Computed values

[r2SCAN] a-Ga2O3 with interstitial H, charge +1, hydroxyl O bonded to Ga at 1.87 and 1.98 Å, next O at 1.81 Å from H (remark: a learned potential made the glass; this method's wavenumbers just missed their lab check): O-H stretching frequency in the harmonic approximation = 3384 1/cm, O–H bond length = 0.983 Å, H Bader charge = 0.63 e